Calculated properties

According to DFT-r2SCAN, Ti$_6$CoGa$_2$ (P$\bar{6}$2m) has an a-axis lattice constant of 7.296 angstrom and a c lattice constant of 3.085 angstrom.
At the DFT-PBEsol level, a Hf atom occupying a Nb lattice site in TaNb$_2$MoCo$_8$ (P$\bar{4}$m2) (1 in 4) shows an a-axis lattice constant of 4.691 angstrom, a c lattice constant of 6.635 angstrom, an average bond length at the dopant site (16 nearest neighbors) of 2.806 angstrom and a relative change in mean atomic volume of 0.808 %.
According to DFT-r2SCAN, Sc$_4$Cu$_2$GaAl (R$\bar{3}$m) has an a-axis lattice constant of 4.676 angstrom and a c lattice constant of 23.04 angstrom.
According to DFT-PBEsol, a Ru atom occupying a Co lattice site (next to 4 Ag, 5 Co and 3 Cu) in Co$_3$AgCu$_2$ (Cm) (1 in 18) has an a-axis lattice constant of 13.30 angstrom, a b lattice parameter of 2.569 angstrom, a c lattice constant of 4.456 angstrom, an average bond length at the dopant site (12 nearest neighbors) of 2.598 angstrom and a relative change in mean atomic volume of 0.929 %.
At the DFT-r2SCAN level, an Al atom occupying a Pt lattice site in PtIn$_2$ (Fm$\bar{3}$m) (1 in 8) shows an a-axis lattice constant of 6.432 angstrom, an average bond length at the dopant site (8 nearest neighbors) of 2.853 angstrom and a relative change in mean atomic volume of 1.323 %.
According to DFT-PBEsol, a Fe atom occupying a Rh lattice site (next to 6 Rh and 6 Ru) in Ru$_4$Rh$_3$Ni (P$\bar{6}$m2) (8.33% Fe) has an a-axis lattice constant of 2.677 angstrom, a c lattice constant of 16.81 angstrom, an average bond length at the dopant site (12 nearest neighbors) of 2.657 angstrom and a relative change in mean atomic volume of -0.499 %.
According to DFT-r2SCAN, an Al atom occupying a Si lattice site (site 2 of 5) in GeSi$_{13}$ (R3) (1 in 39) has an a-axis lattice constant of 10.25 angstrom, a c lattice constant of 9.445 angstrom, an average bond length at the dopant site (4 nearest neighbors) of 2.430 angstrom and a relative change in mean atomic volume of 0.619 %.
At the DFT-r2SCAN level, Fr$_4$AuCl$_3$ (Cmmm) shows an a-axis lattice constant of 10.22 angstrom, a b lattice parameter of 14.42 angstrom and a c lattice constant of 5.085 angstrom.
According to DFT-r2SCAN, CsNaMg$_2$Sb$_2$ (P4mm) has an a-axis lattice constant of 4.745 angstrom and a c lattice constant of 9.247 angstrom.
At the DFT-r2SCAN level, Mg$_2$ScTaO$_6$ (R3) shows an a-axis lattice constant of 5.201 angstrom and a c lattice constant of 14.05 angstrom.
According to DFT-HSE06, Na2PdH4 (I4/mmm) has an a-axis lattice constant of 5.317 angstrom, a c lattice constant of 6.542 angstrom, a density of 2.809 g/cm3, a mean nearest-neighbour (NN) spacing of 1.886 angstrom and a separation of the closest pair of atoms of 1.640 angstrom.
At the r2SCAN+rVV10 level, a Re atom occupying a Bi lattice site in skippenite (Bi$_2$Se$_2$Te) (1 in 14) shows an a-axis lattice constant of 4.214 angstrom, a c lattice constant of 29.48 angstrom, an average bond length at the dopant site (6 nearest neighbors) of 2.667 angstrom and a relative change in mean atomic volume of -2.144 %.
According to DFT-r2SCAN, In$_5$GaAs$_4$Sb$_2$ (P3m1) has an a-axis lattice constant of 4.374 angstrom and a c lattice constant of 21.53 angstrom.
At the DFT-r2SCAN level, a Cr atom occupying a Si lattice site in wurtzite-stannite Cu$_2$HgSiS$_4$ (1 in 4) shows an a-axis lattice constant of 7.624 angstrom, a b lattice parameter of 6.461 angstrom, a c lattice constant of 6.273 angstrom, an average bond length at the dopant site (4 nearest neighbors) of 2.219 angstrom and a relative change in mean atomic volume of 0.503 %.
At the DFT-r2SCAN level, a Ga atom occupying a Si lattice site in Y$_2$RuFeSi$_2$ (P$\bar{4}$m2) (1 in 8) shows an a-axis lattice constant of 4.152 angstrom, a c lattice constant of 6.465 angstrom, an average bond length at the dopant site (4 nearest neighbors) of 2.491 angstrom and a relative change in mean atomic volume of 0.879 %.
At the DFT-r2SCAN level, Mo$_3$Pt$_2$Cu$_3$ (P$\bar{4}$m2) shows an a-axis lattice constant of 3.888 angstrom and a c lattice constant of 7.454 angstrom.
According to DFT-PBEsol, a Ni atom occupying a Mn lattice site in MnFe$_3$Co$_3$Pt (P4mm) (1 in 4) (remark: not the ground state) has an a-axis lattice constant of 3.569 angstrom, a c lattice constant of 7.261 angstrom, an average bond length at the dopant site (12 nearest neighbors) of 2.565 angstrom and a relative change in mean atomic volume of -0.344 %.
At the DFT-r2SCAN level, a Ge atom occupying a Ga lattice site in CdGa$_2$O$_4$ (P$\bar{4}$2m) (1 in 8) shows an a-axis lattice constant of 4.344 angstrom, a c lattice constant of 5.276 angstrom, an average bond length at the dopant site (4 nearest neighbors) of 1.778 angstrom and a relative change in mean atomic volume of 1.230 %.
According to DFT-r2SCAN, a Fe atom occupying a Sn lattice site (7-fold site) in Ru$_3$Sn$_7$ (Im$\bar{3}$m) (1 in 28) has an a-axis lattice constant of 9.367 angstrom, an average bond length at the dopant site (7 nearest neighbors) of 2.795 angstrom and a relative change in mean atomic volume of -1.187 %.
According to DFT-r2SCAN, a sheet of CuAsO2 has an a-axis lattice constant of 5.164 angstrom, a b lattice parameter of 5.998 angstrom and a vertical distance between the top and bottom atoms of 1.549 angstrom.
According to DFT-r2SCAN, Ta$_2$NbRu (Fm$\bar{3}$m) has an a-axis lattice constant of 6.423 angstrom, a density of 13.93 g/cm3, a mean nearest-neighbour (NN) spacing of 2.781 angstrom and a separation of the closest pair of atoms of 2.781 angstrom.
At the DFT-r2SCAN level, BaSn$_2$Ge$_2$ (I4/mmm) shows an a-axis lattice constant of 5.023 angstrom and a c lattice constant of 11.34 angstrom.
According to DFT-r2SCAN, CoGe (R$\bar{3}$m) has an a-axis lattice constant of 4.100 angstrom, a c lattice constant of 5.006 angstrom, a density of 8.992 g/cm3, a mean nearest-neighbour (NN) spacing of 2.503 angstrom and an average distance d$_{avg}$ from Ge to the 8 nearest atoms of 2.508 angstrom. Measurements on CoGe (Ni3Sn4 type, C2/m) find a density of 8.24 g/cm³ (pycnometric).
At the DFT-r2SCAN level, a F atom occupying a N lattice site in anti-NiAs-type NbN (12.5% F) shows an a-axis lattice constant of 2.984 angstrom, a c lattice constant of 5.679 angstrom, an average bond length at the dopant site (6 nearest neighbors) of 2.321 angstrom and a relative change in mean atomic volume of 2.749 %.